1. Ti2TaMoRh2 (P4mm): HSE06 lowest zone-center optical phonon frequency (negative if imaginary) 55.83 cm⁻¹
2. Ag3ClI2 (Imm2): GW (G0W0@PBEsol) calculated E_gap 2.3 eV
3. Sr4Ga6O12S (I-43m): r²SCAN a-axis lattice constant 9.513 Å, density 3.830 g/cm3, average nearest-neighbor distance 1.991 Å
4. Mg4Pd3In (P4/mmm), -1.2% uniaxial strain along [001]: HLE17 D(E) averaged from about 0.2 eV below to about 0.2 eV above E_F 0.318 states/eV per atom